Relaxed structures from a DFT study of these cases:
- an O vacancy with added F near the interface of Al2O3 on In-terminated InAs(001)
- an O vacancy near the interface of Al2O3 on In-terminated InAs(001)

They can include metastable forms and reference structures, such as a clean host or a free molecule. Learned potentials proposed many of the starting structures, and made any amorphous part.

A periodic cell (Al62As40FH2In48O103, charge +1), relaxed in r2SCAN:
256
Lattice="12.2171 0 0 0 12.2171 0 -0.1269 -0.2775 28.9809" pbc="T T T"
In 3.263 5.432 0.018
In 2.667 0.17 0.326
In 8.966 6.124 0.523
In 6.304 8.72 0.481
In 11.939 9.05 0.507
In 6.15 2.956 0.59
In 9.203 11.842 0.614
As 1.395 4.144 1.444
As 4.463 7.278 1.638
As 1.486 10.546 1.784
As 10.748 1.293 1.902
As 4.424 1.436 1.857
As 10.666 7.369 2.05
As 7.426 10.55 1.989
As 7.59 4.526 2.073
In 0.102 5.755 3.231
In 3.035 8.919 3.2
In 2.887 2.959 3.325
In 9.182 2.888 3.359
In 9.08 8.981 3.386
In 0.047 12.015 3.444
In 5.925 12.101 3.433
In 5.953 5.98 3.454
As 1.549 7.373 4.788
As 7.607 1.344 4.863
As 1.533 1.352 4.939
As 4.473 4.373 4.915
As 10.754 4.356 4.877
As 7.574 7.457 4.93
As 4.49 10.424 4.865
As 10.672 10.47 4.893
In -0.009 8.877 6.345
In 6.066 2.844 6.397
In 3.027 5.932 6.443
In 9.163 5.883 6.356
In 6.074 8.978 6.431
In 3.03 11.979 6.417
In 9.12 11.995 6.386
In 12.185 2.821 6.45
As 4.595 1.261 7.946
As 10.645 1.282 7.936
As 1.53 4.34 7.941
As 7.63 4.357 7.907
As 10.7 7.364 7.93
As 1.501 10.424 7.907
As 4.607 7.411 7.964
As 7.626 10.471 7.956
In 3.047 2.793 9.44
In 9.112 2.802 9.444
In 9.145 8.885 9.436
In 3.1 8.977 9.436
In -0.034 11.953 9.415
In 0.01 5.829 9.468
In 6.133 5.858 9.483
In 6.122 11.976 9.511
As 1.647 7.345 10.897
As 10.683 10.425 10.947
As 1.508 1.249 10.967
As 7.642 1.289 11.049
As 10.711 4.244 10.974
As 4.597 4.273 10.982
As 7.652 7.372 11.028
As 4.599 10.456 11.054
In 0.135 8.915 12.308
In -0.043 2.686 12.539
In 9.232 5.804 12.472
In 3.16 5.873 12.496
In 9.175 11.926 12.516
In 3.056 12.023 12.53
In 6.052 2.757 12.579
In 6.056 8.828 12.588
As 10.948 7.333 13.792
As 7.708 4.241 13.998
As 1.468 4.365 13.961
As 1.553 10.394 13.969
As 7.566 10.481 14.024
As 10.796 1.056 14.174
As 4.518 1.269 14.214
As 4.655 7.224 14.163
H 8.242 7.286 14.983
In 9.373 8.939 15.069
In 8.928 2.396 15.358
In 3.052 3.038 15.476
In 0.062 5.893 15.536
In 3.022 8.941 15.549
In 6.877 6.16 15.584
In -0.042 11.536 15.689
In 5.956 11.806 15.736
O 7.289 1.244 16.022
O 11.061 9.835 16.209
O 4.724 10.073 16.183
F 3.623 4.991 16.621
O 10.927 5.258 16.849
O 1.397 6.834 16.934
O 6.65 7.828 16.857
Al 5.233 8.758 17.234
O 1.195 0.088 17.253
O 3.915 7.641 17.301
O 2.38 2.613 17.387
O 8.966 2.726 17.39
O 9.538 7.826 17.431
O 8.552 10.002 17.384
O 8.046 5.343 17.475
O 1.701 9.646 17.495
Al 9.667 6.068 17.628
Al 2.937 6.21 17.722
Al 7.229 1.404 17.782
O 11.455 1.851 17.829
Al 10.537 9.358 17.805
Al 7.886 8.445 17.904
O 6.008 0.107 17.951
Al 0.91 1.684 17.979
Al 1.134 8.141 18.112
Al 1.865 11.147 18.409
Al 8.185 3.866 18.462
O 8.604 0.623 18.602
O 5.918 9.646 18.583
Al 9.982 1.871 18.742
O 6.69 2.883 18.663
Al 8.724 11.146 18.681
O 10.484 10.845 18.818
O 11.785 8.497 18.858
O 3.461 11.382 18.918
Al 2.885 3.199 19.005
O 2.53 4.936 19.015
Al 5.14 11.223 18.98
O 2.264 7.419 19.294
O 5.5 5.186 19.408
O 9.738 5.902 19.387
O 7.549 7.692 19.472
O 1.558 2.182 19.637
O 9.152 3.174 19.834
O 0.805 11.61 19.907
Al 5.784 3.593 20.03
Al 6.244 6.569 20.021
O 8.063 10.214 19.98
O 4.215 2.699 20.079
Al 11.221 11.622 20.206
O 10.599 1.038 20.35
O 0.061 6.224 20.261
O 5.163 7.93 20.329
Al 6.528 9.233 20.324
O 11.483 3.472 20.442
Al 10.936 5.083 20.405
Al 1.787 5.756 20.46
Al 3.437 7.984 20.511
Al 11.554 7.893 20.553
Al 8.913 6.703 20.815
O 5.529 10.801 20.763
O 9.83 8.206 20.977
Al 0.746 2.865 21.054
O 2.918 9.497 21.217
O 7.336 6.157 21.347
Al 10.034 2.49 21.374
Al 1.528 0.021 21.453
O 3.004 6.579 21.479
Al 8.926 9.789 21.49
O 10.597 10.601 21.541
O 3.283 0.14 21.61
Al 4.201 1.705 21.638
O 6.65 3.639 21.57
O 1.633 4.294 21.587
O 5.897 1.136 21.658
O 10.001 5.575 21.805
O 0.288 8.339 21.904
Al 4.052 10.699 21.93
O 7.321 8.872 21.999
O 0.791 1.471 22.126
O 8.255 11.245 22.339
Al 6.577 11.816 22.29
O 8.727 1.747 22.352
Al 1.617 9.403 22.5
O 0.817 11.013 22.488
Al 7.033 2.245 22.611
Al 7.008 5.186 22.782
O 3.762 2.748 22.927
O 10.954 3.057 22.906
O 5.191 5.214 22.985
Al 3.949 6.47 22.953
O 4.783 7.967 23.124
Al 11.398 10.841 23.127
O 5.337 10.979 23.172
Al 1.428 4.638 23.364
O 0.07 5.689 23.36
Al 6.483 8.185 23.43
Al 8.95 0.269 23.465
O 10.814 0.291 23.526
O 8.418 4.383 23.53
Al 10.389 5.033 23.537
O 2.999 10.442 23.586
Al 12.032 1.774 23.665
O 7.127 0.639 23.795
Al -0.021 7.49 23.779
O 1.769 8.271 23.807
Al 4.717 3.779 23.917
O 2.779 5.616 24.041
O 7.145 6.643 24.032
O 11.484 9.404 24.145
O 6.276 2.905 24.17
O 1.004 3.21 24.295
O 10.417 6.79 24.262
Al 4.242 11.352 24.458
O 8.903 11.364 24.943
O 4.457 0.736 25.048
O 6.531 9.115 24.996
Al 2.658 9.205 25.048
Al 8.334 3.683 25.147
O 0.617 0.95 25.232
Al 6.453 1.334 25.336
O 10.057 4.196 25.334
O 4.474 4.572 25.552
Al 7.462 10.5 25.557
Al 3.359 5.981 25.723
O 0.359 7.55 25.653
Al 7.279 6.438 25.82
O 3.558 7.776 25.75
O 4.186 10.19 25.788
O 8.151 2.049 25.888
Al 1.279 2.513 25.89
Al 11.979 9.302 25.882
Al 10.419 6.932 25.998
O 1.426 10.18 25.98
O 7.226 4.657 26.177
Al 5.174 8.473 26.214
O 6.418 11.775 26.216
O 11.379 10.957 26.367
Al 0.676 11.814 26.396
O 8.726 7.141 26.49
Al 9.699 11.195 26.538
Al 4.064 1.434 26.627
O 5.824 6.916 26.631
O 5.616 2.278 26.712
O 2.748 2.455 26.725
Al 5.633 4.074 26.779
Al 10.869 4.077 26.881
O 10.709 8.479 26.887
O 8.411 10 26.944
O 0.147 3.163 27.039
O 11.381 5.761 27.049
O 2.26 5.674 27.061
Al 0.735 6.64 27.148
Al 5.086 11.021 27.125
Al 8.712 1.798 27.595
O 4.009 0.015 27.732
O 9.53 0.242 27.69
O 5.479 9.446 27.747
Al 9.102 8.596 27.759
O 10.026 2.925 27.94
O 0.954 0.373 27.983
H 9.109 5.075 28.01
O 5.001 4.259 28.414
O 0.955 7.656 28.494
O 7.528 1.537 28.822
In 11.912 2.044 28.807
O 8.04 7.743 28.939
O 10.022 9.759 28.959

A periodic cell (Al62As40FH2In48O103, charge +1), relaxed in r2SCAN:
256
Lattice="12.2171 0 0 0 12.2171 0 -0.1269 -0.2775 28.9809" pbc="T T T"
In 3.276 5.426 0.029
In 2.674 0.164 0.325
In 8.968 6.124 0.53
In 6.311 8.721 0.495
In 11.94 9.044 0.511
In 6.161 2.951 0.6
In 9.209 11.837 0.599
As 1.395 4.149 1.447
As 4.465 7.282 1.644
As 1.483 10.548 1.785
As 10.743 1.293 1.895
As 4.423 1.439 1.859
As 7.429 10.562 1.988
As 7.589 4.531 2.082
As 10.661 7.375 2.06
In 0.101 5.762 3.235
In 3.032 8.924 3.205
In 2.885 2.964 3.329
In 9.182 2.892 3.361
In 9.078 8.994 3.394
In 0.044 12.022 3.443
In 5.924 12.107 3.436
In 5.951 5.986 3.464
As 1.543 7.384 4.792
As 1.525 1.363 4.941
As 7.602 1.355 4.865
As 4.465 4.384 4.921
As 10.749 4.366 4.879
As 7.567 7.473 4.936
As 4.485 10.434 4.868
As 10.665 10.488 4.899
In -0.018 8.891 6.347
In 6.061 2.857 6.399
In 3.021 5.946 6.45
In 9.159 5.899 6.357
In 6.064 8.991 6.442
In 3.027 11.994 6.419
In 9.118 12.017 6.397
In 12.181 2.837 6.456
As 4.585 1.281 7.949
As 10.635 1.314 7.949
As 1.52 4.36 7.949
As 7.618 4.38 7.905
As 10.692 7.38 7.934
As 1.489 10.444 7.904
As 4.592 7.429 7.976
As 7.615 10.493 7.96
In 3.04 2.816 9.449
In 9.135 8.906 9.436
In 3.073 8.995 9.442
In -0.035 11.981 9.415
In 9.105 2.846 9.456
In 0 5.848 9.48
In 6.122 5.872 9.489
In 6.113 12.001 9.516
As 1.624 7.369 10.918
As 10.679 10.451 10.934
As 1.5 1.278 10.977
As 7.626 1.333 11.047
As 4.582 4.298 10.997
As 10.692 4.292 11.003
As 7.648 7.387 11.025
As 4.573 10.483 11.044
In 0.102 8.937 12.326
In 12.161 2.717 12.544
In 3.137 5.892 12.515
In 9.244 5.875 12.521
In 9.174 11.964 12.484
In 3.061 12.065 12.542
In 6.039 2.788 12.6
In 6.024 8.834 12.55
As 10.873 7.469 13.874
As 7.521 10.524 13.938
As 7.698 4.287 14.013
As 1.437 4.393 13.986
As 1.546 10.426 13.961
As 10.775 1.079 14.173
As 4.535 1.277 14.243
As 4.667 7.235 14.166
H 8.277 7.336 15.089
In 9.254 9.081 15.206
In 8.907 2.423 15.361
In 3.042 3.042 15.468
In 0.033 5.967 15.527
In 3.04 8.964 15.505
In 6.906 6.187 15.646
In -0.051 11.563 15.678
In 6.01 11.777 15.751
O 7.284 1.263 16.049
O 4.724 10.076 16.21
O 11.048 9.875 16.258
F 3.658 4.956 16.628
O 10.867 5.442 16.852
O 6.659 7.843 16.909
O 1.412 6.794 16.957
O 1.207 0.074 17.247
Al 5.212 8.735 17.236
O 8.296 10.156 17.212
O 3.904 7.615 17.299
O 2.383 2.597 17.385
O 9.01 2.774 17.387
O 8.026 5.386 17.505
O 1.709 9.628 17.489
O 9.489 7.992 17.592
Al 2.959 6.167 17.721
Al 9.603 6.2 17.67
Al 7.212 1.409 17.805
O 11.468 1.833 17.82
Al 10.7 9.322 17.867
O 6.013 0.098 17.983
Al 0.922 1.666 17.977
Al 7.795 8.626 18
Al 1.212 8.11 18.127
Al 1.871 11.129 18.4
Al 8.21 3.893 18.462
O 8.614 0.643 18.594
O 5.907 9.608 18.601
Al 8.697 11.158 18.576
Al 9.992 1.888 18.731
O 6.711 2.903 18.665
O 10.444 10.813 18.794
O 11.88 8.481 18.911
O 3.461 11.351 18.933
Al 2.891 3.173 19.003
O 2.533 4.906 19.018
Al 5.14 11.202 18.986
O 2.298 7.381 19.319
O 5.468 5.178 19.422
O 9.723 5.906 19.403
O 7.523 7.678 19.499
O 1.566 2.153 19.64
O 9.165 3.186 19.839
O 8.085 10.127 19.866
O 0.788 11.588 19.887
Al 5.784 3.586 20.031
Al 6.237 6.549 20.029
O 4.223 2.676 20.073
Al 11.201 11.613 20.18
O 10.598 1.031 20.334
O 0.066 6.193 20.273
O 11.494 3.457 20.429
Al 10.925 5.063 20.398
O 5.157 7.909 20.363
Al 6.51 9.197 20.352
Al 1.796 5.726 20.467
Al 11.573 7.852 20.587
Al 3.439 7.954 20.551
Al 8.904 6.7 20.828
O 5.541 10.783 20.767
O 9.845 8.192 20.976
Al 0.748 2.844 21.053
O 2.918 9.477 21.232
Al 1.522 -0.001 21.434
Al 10.039 2.479 21.369
O 7.332 6.139 21.358
Al 8.935 9.78 21.432
O 2.998 6.548 21.509
O 10.602 10.585 21.517
O 3.279 0.122 21.602
Al 4.196 1.69 21.635
O 6.649 3.625 21.57
O 1.64 4.266 21.592
O 5.891 1.123 21.652
O 10.007 5.566 21.809
O 0.297 8.306 21.937
Al 4.046 10.687 21.935
O 7.336 8.873 21.999
O 0.79 1.446 22.119
O 8.254 11.256 22.244
O 8.729 1.739 22.341
Al 6.568 11.802 22.271
Al 1.624 9.388 22.522
O 0.819 10.991 22.475
Al 7.034 2.228 22.603
Al 7.011 5.165 22.789
O 3.76 2.731 22.926
O 10.964 3.037 22.896
O 5.197 5.192 23.001
Al 3.955 6.447 22.975
O 4.793 7.944 23.129
Al 11.4 10.82 23.113
O 5.338 10.962 23.169
Al 8.95 0.245 23.425
Al 1.436 4.615 23.368
O 0.078 5.666 23.37
Al 6.495 8.165 23.429
O 10.813 0.269 23.505
O 8.422 4.361 23.529
Al 10.402 5.023 23.538
O 2.997 10.432 23.594
Al 12.036 1.751 23.658
O 7.135 0.609 23.779
Al -0.008 7.47 23.787
O 1.786 8.253 23.825
Al 4.718 3.753 23.924
O 7.159 6.627 24.032
O 2.783 5.592 24.058
O 11.496 9.394 24.145
O 6.276 2.875 24.164
O 1.008 3.184 24.291
O 10.427 6.778 24.265
Al 4.248 11.334 24.461
O 8.904 11.325 24.899
O 4.468 0.719 25.046
O 6.533 9.093 24.993
Al 8.348 3.663 25.144
Al 2.666 9.189 25.066
O 0.613 0.929 25.228
Al 6.46 1.314 25.325
O 10.07 4.18 25.326
Al 7.465 10.477 25.543
O 4.48 4.548 25.56
Al 3.368 5.959 25.737
O 0.363 7.536 25.66
Al 7.291 6.417 25.82
O 3.566 7.757 25.763
O 4.193 10.172 25.79
O 8.159 2.029 25.876
Al 1.283 2.489 25.886
Al 11.983 9.289 25.883
Al 10.428 6.92 26.002
O 1.43 10.165 25.992
O 7.238 4.635 26.174
Al 5.184 8.449 26.218
O 6.428 11.755 26.207
O 11.379 10.945 26.361
Al 0.677 11.8 26.399
O 8.735 7.125 26.492
Al 9.698 11.187 26.506
Al 4.077 1.416 26.628
O 5.832 6.89 26.625
O 5.628 2.259 26.708
O 2.753 2.426 26.718
Al 5.645 4.054 26.782
Al 10.882 4.062 26.874
O 10.716 8.467 26.892
O 8.422 9.987 26.926
O 0.159 3.15 27.037
O 2.267 5.661 27.074
O 11.387 5.746 27.052
Al 5.099 11.003 27.125
Al 0.741 6.626 27.157
Al 8.715 1.787 27.587
O 4.023 -0.003 27.734
O 9.521 0.226 27.666
O 5.495 9.427 27.745
Al 9.107 8.589 27.757
O 10.033 2.911 27.927
O 0.957 0.363 27.982
H 9.117 5.059 28.026
O 5.009 4.244 28.415
O 0.955 7.645 28.502
O 7.537 1.536 28.821
In 11.922 2.041 28.809
O 8.039 7.739 28.934
O 10.02 9.748 28.961

A periodic cell (Al62As40FH2In48O103, charge +1), relaxed in r2SCAN:
256
Lattice="12.2171 0 0 0 12.2171 0 -0.1269 -0.2775 28.9809" pbc="T T T"
In 3.286 5.437 0.021
O 10.143 10.053 0.04
In 2.705 0.193 0.339
In 8.961 6.128 0.538
In 6.305 8.735 0.512
In 11.948 9.042 0.505
In 6.175 2.987 0.609
In 9.208 11.871 0.633
As 1.395 4.167 1.437
As 4.452 7.297 1.643
As 1.485 10.567 1.769
As 10.745 1.335 1.902
As 4.435 1.474 1.869
As 7.413 10.589 1.995
As 7.581 4.557 2.112
As 10.657 7.385 2.059
In 0.095 5.775 3.23
In 3.016 8.941 3.2
In 2.871 2.983 3.327
In 9.175 2.914 3.377
In 9.069 9.012 3.379
In 0.038 12.037 3.429
In 5.912 12.128 3.449
In 5.93 6.013 3.47
As 1.529 7.402 4.789
As 1.508 1.38 4.934
As 7.59 1.376 4.872
As 4.442 4.411 4.918
As 10.742 4.389 4.886
As 7.55 7.502 4.929
As 4.466 10.451 4.866
As 10.653 10.508 4.884
In 9.135 5.921 6.344
In 12.182 8.913 6.334
In 6.044 2.89 6.388
In 6.049 9.015 6.44
In 3.001 12.008 6.41
In 9.102 12.026 6.389
In 12.164 2.847 6.457
In 2.997 5.964 6.452
As 4.556 1.315 7.919
As 10.614 1.317 7.944
As 1.493 4.381 7.949
As 7.601 4.405 7.9
As 10.658 7.412 7.913
As 1.463 10.463 7.9
As 4.571 7.451 7.97
As 7.595 10.517 7.961
In 3.008 2.824 9.437
In 9.08 2.853 9.439
In 9.117 8.929 9.436
In 3.049 9.012 9.434
In 12.146 11.981 9.422
In 6.101 5.9 9.48
In 12.169 5.876 9.454
In 6.084 12.053 9.482
As 1.564 7.398 10.889
As 1.461 1.291 10.966
As 7.592 1.357 11.038
As 4.572 4.297 10.97
As 10.67 4.296 10.977
As 7.623 7.415 11.023
As 10.649 10.456 10.963
As 4.529 10.558 11.004
In 3.063 5.865 12.425
In 0.086 8.952 12.367
In 12.138 2.737 12.538
In 9.194 5.845 12.49
In 6.035 8.972 12.482
In 9.139 12.002 12.485
In 2.982 12.061 12.549
In 6.014 2.805 12.608
As 10.899 7.352 13.849
As 7.641 4.32 14.034
As 1.453 4.372 13.975
As 4.456 7.443 13.964
As 1.463 10.48 14.018
As 7.524 10.575 13.993
As 10.72 1.134 14.165
As 4.458 1.303 14.222
H 8.037 7.484 14.702
In 9.346 9.049 15.039
In 6.584 6.436 15.14
In 8.849 2.451 15.377
In 2.999 3.037 15.546
In 0.025 5.862 15.561
In 2.94 9.036 15.613
In 5.882 11.828 15.729
In 12.066 11.655 15.752
O 7.223 1.259 16.019
O 11.035 9.87 16.209
O 4.729 10.048 16.169
F 3.602 4.96 16.628
O 10.879 5.079 16.782
O 6.616 7.723 16.82
O 1.353 6.758 16.987
O 3.89 7.608 17.195
Al 5.231 8.714 17.212
O 1.226 0.06 17.253
O 9.613 7.686 17.341
O 2.32 2.587 17.446
O 8.923 2.669 17.411
O 8.553 9.829 17.386
O 1.699 9.588 17.486
O 11.411 1.655 17.728
Al 9.713 5.927 17.673
Al 2.934 6.178 17.744
Al 7.205 1.341 17.785
O 8.082 5.3 17.76
Al 7.951 8.208 17.806
Al 10.547 9.265 17.782
O 5.989 0.04 17.943
Al 0.867 1.631 18.032
Al 1.152 8.084 18.146
Al 1.869 11.098 18.388
O 8.602 0.516 18.531
Al 8.141 3.762 18.537
O 5.861 9.583 18.589
Al 8.711 11.035 18.642
Al 9.966 1.778 18.689
O 6.648 2.783 18.712
O 10.471 10.751 18.802
O 11.804 8.457 18.876
O 3.452 11.33 18.924
Al 5.13 11.163 18.992
Al 2.798 3.129 19.095
O 2.533 4.883 19.05
O 2.357 7.391 19.259
O 5.456 5.125 19.449
O 9.932 5.991 19.426
O 7.591 7.656 19.441
O 1.461 2.117 19.7
O 9.111 3.028 19.853
O 0.817 11.512 19.878
Al 6.301 6.489 19.968
O 8.055 10.199 19.994
O 4.169 2.637 20.128
Al 5.74 3.53 20.056
O 11.498 3.487 20.2
Al 11.236 11.538 20.169
O 10.632 0.963 20.289
O 0.162 6.245 20.331
O 5.22 7.843 20.334
Al 6.556 9.172 20.29
Al 11.048 5.098 20.444
Al 1.824 5.652 20.516
Al 3.496 7.911 20.51
Al 11.568 7.871 20.583
Al 8.967 6.689 20.79
O 5.554 10.738 20.772
O 9.844 8.204 21.006
Al 0.549 2.787 21.189
O 2.963 9.413 21.238
Al 10.049 2.391 21.289
O 7.4 6.101 21.302
Al 1.61 -0.083 21.394
O 3.023 6.526 21.492
Al 8.936 9.769 21.489
O 10.623 10.568 21.536
O 3.362 0.036 21.603
O 5.938 1.088 21.645
O 6.668 3.599 21.575
O 1.556 4.231 21.642
Al 4.215 1.627 21.666
O 10.076 5.595 21.828
O 0.276 8.312 21.967
O 7.336 8.844 21.996
Al 4.108 10.607 21.953
O 1.008 1.342 22.157
O 8.298 11.231 22.349
Al 6.607 11.764 22.28
O 8.805 1.766 22.424
O 11.296 2.794 22.548
Al 1.663 9.34 22.512
O 0.869 10.936 22.457
Al 7.066 2.196 22.596
Al 7.029 5.173 22.753
O 3.86 2.673 22.975
O 5.217 5.192 22.98
Al 3.964 6.434 22.967
O 4.792 7.939 23.133
Al 11.453 10.788 23.106
O 5.386 10.929 23.193
Al 1.376 4.615 23.403
Al 6.496 8.176 23.431
Al 9 0.243 23.483
O 10.881 0.224 23.544
O 8.486 4.461 23.509
O 0.015 5.681 23.477
Al -0.023 1.609 23.626
Al 10.307 5.254 23.605
O 3.04 10.391 23.606
O 7.154 0.618 23.788
Al -0.007 7.525 23.815
Al 4.788 3.752 23.924
O 1.786 8.24 23.852
O 2.769 5.586 24.046
O 7.164 6.636 24.027
O 6.396 2.93 24.171
O 11.525 9.406 24.195
O 1.008 3.152 24.301
O 10.383 6.921 24.308
Al 4.278 11.327 24.463
O 6.563 9.096 25.009
O 8.935 11.36 24.962
O 4.51 0.71 25.054
Al 8.332 3.662 25.088
Al 2.694 9.185 25.074
O 0.729 0.873 25.23
O 10.1 4.172 25.246
Al 6.505 1.309 25.341
O 4.518 4.571 25.542
Al 7.497 10.482 25.569
Al 3.37 5.953 25.718
O 0.339 7.543 25.698
Al 7.324 6.441 25.822
O 3.593 7.75 25.768
O 4.217 10.175 25.804
O 8.199 2.035 25.87
Al 1.325 2.465 25.887
Al 12.007 9.306 25.933
O 1.463 10.145 26.031
Al 10.458 6.978 26.057
O 7.277 4.654 26.162
Al 5.21 8.451 26.233
O 6.46 11.762 26.231
O 11.414 10.958 26.422
Al 0.73 11.785 26.435
O 8.758 7.155 26.525
Al 4.112 1.429 26.624
O 5.872 6.901 26.648
Al 9.729 11.206 26.558
O 5.659 2.285 26.686
O 2.795 2.449 26.723
Al 10.909 4.047 26.804
Al 5.678 4.084 26.776
O 0.175 3.126 27.009
O 11.386 5.731 27.04
O 10.749 8.493 26.984
O 8.449 10.001 26.959
O 2.273 5.649 27.058
Al 5.119 11.013 27.134
Al 0.748 6.604 27.172
Al 8.735 1.816 27.587
O 4.051 0.016 27.741
O 9.544 0.256 27.703
Al 9.112 8.614 27.814
O 5.511 9.437 27.757
O 10.049 2.948 27.896
O 0.989 0.387 28
H 9.066 5.059 28.036
O 5.028 4.264 28.405
O 0.962 7.589 28.542
O 7.548 1.584 28.816
In 11.926 2.064 28.805
O 8.039 7.757 28.974
